Computed values

tetragonal ScTiN2 (P4/mmm) by r²SCAN => heat of formation -2.03 eV/atom
monoclinic Mg2Ga2PN5 (Pc) by r2SCAN+rVV10 => heat of formation -0.98 eV/atom
orthorhombic Ir2SiO7 (P2221) by r2SCAN+rVV10 => heat of formation -1.44 eV/atom
monoclinic GaAlTeSe2 (Cc) by r2SCAN+rVV10 => heat of formation -0.69 eV/atom
tetragonal MnFe5B3 (I4/mcm) by r²SCAN => heat of formation 0.02 eV/atom
Y2FeS4 (Cm) by r2SCAN+rVV10 => heat of formation -1.81 eV/atom
rhombohedral CuVO2 (R-3m) by r2SCAN+rVV10 => heat of formation -1.89 eV/atom
triclinic Sr2ZnI6 (P-1) by r2SCAN+rVV10 => heat of formation -1.50 eV/atom
tetragonal SrCuF4 (I4/mcm) by r²SCAN => heat of formation -3.06 eV/atom
monoclinic AgSi3As5 (P2/c) by r2SCAN+rVV10 => heat of formation 0.00 eV/atom
Ba3Sb2 (Pnma) by r2SCAN+rVV10 => heat of formation -1.28 eV/atom [lab value: Ba3Sb2 (phase not stated): formation enthalpy -733 kJ/mol]
tetragonal CsBaBi (P4/nmm) by r2SCAN+rVV10 => heat of formation -0.89 eV/atom
tetragonal BeV4O9 (P4/n) by r2SCAN+U => heat of formation -2.46 eV/atom
tetragonal KU2O6 (P4mm) by r2SCAN+U => heat of formation -3.17 eV/atom
Fe2SBr2 (F222) by r2SCAN+rVV10 => heat of formation -0.57 eV/atom
YRu3P4 (P-6m2) by r2SCAN+rVV10 => heat of formation -0.66 eV/atom